Calculated properties

Calculations on interstitial N2 in low-density a-InGaZnO4 (5.24 g/cm³) (charge 0, as an N2 molecule, with N bonded to Zn at 2.26 Å, and N bonded to no metal) with r2SCAN (remark: a learned potential made the glass) yield a N–N bond distance of 1.093 Å, a highest harmonic vibrational frequency of the defect atoms (host fixed) of 2406 cm-1 and a Bader charge averaged over those N atoms of -0.01 e.

With ωB97M-V/SMD//B3LYP-D4, we obtain for the scission of the B–O bond in the borosilicate glass model cluster B(OH)2-OSi(OH)3 by aqueous HF2⁻ (explicit solvation by 3 further H2O, 1 mol dm⁻³ etchant, by an associative mechanism) (remark: this method missed its lab check) a G(reactant complex) − G(separated reactants) at 25 °C of 1.7 kJ/mol, a G_rel of the B–F bond-forming, H-transfer transition state TS1 (25 °C, zero at separated reactants) of 34.0 kJ/mol, a G(first intermediate, adduct) − G(separated reactants) at 25 °C of 4.2 kJ/mol, a Gibbs free energy of the second transition state (H transfer) relative to the separated reactants at 25 °C of 15.7 kJ/mol, a ΔG(IM2) relative to isolated reactants (adduct, T = 25 °C) of 7.5 kJ/mol and a G_rel of the 3rd TS (B–O bond scission with H transfer, T = 25 °C, zero at isolated reactants) of 33.0 kJ/mol.

With harmonic transition-state theory on r2SCAN+rVV10//rev-vdW-DF2, we obtain for CoH* + * → Co* + H* on Co(0001), with * a surface site (remark: the same calculation in rev-vdW-DF2 missed its lab check on barriers; the saddle is mainly another motion than the bond's breaking) a log10 of the forward rate constant in s⁻¹ at 200 °C of 11.9, a log10 of the forward rate constant in s⁻¹ at 300 °C of 12.1, a log10 of the forward rate constant in s⁻¹ at 400 °C of 12.3 and a log10 of the backward rate constant in site⁻¹ s⁻¹ at 300 °C and unit coverages of 9.5.

With transition-state theory on ωB97M-V//r2SCAN+rVV10 with a CCSD(T) cluster correction, we obtain for the reaction Si-H* + AlCl3 → Si-AlCl2* + HCl (ligand exchange on a hydrogen-ended surface) on H-passivated Si(100)-(2×1), each dimer atom bonded to one H (1.18 nm² supercell) (remark: not checked against measurements; the products lie above the transition state) a log10 of the number of barrier crossings per second per free site from the gas at 1 Torr, 100 °C of -11.4, a log10 of the number of barrier crossings per second per free site from the gas at 1 Torr, 200 °C of -8.6, a log10 of the number of barrier crossings per second per free site from the gas at 1 Torr, 300 °C of -6.7, a log10 of the number of barrier crossings per second per free site from the gas at 1 Torr, 400 °C of -5.3, a log₁₀ of the first-order rate constant for reaction from the adsorbed state, in s⁻¹, at 100 °C of -9.4 and a log₁₀ of the first-order rate constant for reaction from the adsorbed state, in s⁻¹, at 200 °C of -4.6.